At the GGA-PBE level, monoclinic MgZn<sub>3</sub>Sn<sub>2</sub>Si<sub>2</sub>N<sub>8</sub> in C2 (-1.2% uniaxial deformation along [100]) shows a volume of 12 Å³ per atom.